Computed values

* hydroxylated α-Al2O3(0001) (15.3 bridging OH per nm²) with adsorbed ZrI4, molecularly adsorbed at 0.73 per nm²: r2SCAN+rVV10 shortest interfacial Zr-O bond, adsorbate Zr to substrate O 2.24 Å, minimum H-bond length, surface O-H···I (H···acceptor distance) 2.43 Å, largest I-Zr bond length change upon adsorption 0.281 Å
* Zr(NMe2)4 adsorbed on amorphous InGaZnO4 with 6.9 OH per nm², molecularly adsorbed at 0.86 per nm²: r2SCAN+rVV10 (remark: one small patch, and a learned potential made the glass; the surface is metastable, as it has a lower form; at best metastable, as a reacted form is lower in r2SCAN+rVV10) shortest interfacial Zr-O bond, adsorbate Zr to substrate O 2.20 Å, shortest interfacial N-Ga bond, adsorbate N to substrate Ga 2.00 Å, minimum H-bond length, surface O-H···N (H···acceptor distance) 1.61 Å, largest Zr-N bond length change upon adsorption 0.214 Å, largest C-N bond length change upon adsorption 0.030 Å